Crystal & Symmetry & Theory & Remark & BeO–ZnO mixing energy (P63mc endmembers as reference) [meV atom⁻¹] \\
\hline
BeZn5O6 & P31m, trigonal & LDA & doubtful: it includes the strain energy of another functional's geometry & 12.03 \\
Be5ZnO6 & P31m, trigonal & MACE-MPA-0 (machine-learned potential) & - & 39.19 \\